1. monoclinic Al$_5$Ir$_3$ (P2/m, No. 10): GGA-PBEsol Debye temperature derived from elastic moduli 314.2 K
2. trigonal Hg$_4$Mg$_2$STe$_5$ (P3m1, No. 156): GGA-PBEsol modulus of rigidity (Hill average) 13.02 GPa, Young's modulus E in the Hill approximation 35.34 GPa, C11 62.64 GPa, C12 32.78 GPa, C13 28.16 GPa, C33 68.07 GPa
3. monoclinic Ca$_3$NF$_3$ (P2$_1$/m, No. 11): r2SCAN+D3(BJ)-ATM E$_{form}$ -3.13 eV atom⁻¹
4. tetragonal Al$_2$RhNi (P4/mmm, No. 123): BEEF-vdW cell volume per atom 13.1 Å³/atom
5. tetragonal HgBaF$_4$ (P4/mmm, No. 123): HSE strong-absorption onset (α = 10 μm⁻¹) 5.590 eV, reflectivity at 589 nm 4.972 %, n at 589 nm 1.574, extinction coefficient at 589 nm 0.000, n at 193 nm 1.716
6. In3AsS2 (Immm): r²SCAN lowest optical-branch frequency at the BZ center (negative for an imaginary mode) 51.36 cm^-1
7. ilmenite SnMgO$_3$: PET-OMAD-S (machine-learned potential) C44 71.04 GPa, maximum zone-centre vibrational frequency of the computational cell 609.8 cm^-1, ν$_H$ 0.281, longitudinal acoustic velocity (polycrystalline average) 6.687 km s⁻¹, polycrystalline shear wave velocity 3.693 km s⁻¹, Debye temperature derived from elastic moduli 545.3 K
8. In3AlAs2Sb2 (P3m1), at 6 GPa: r²SCAN cell volume per atom 27.5 Å³/atom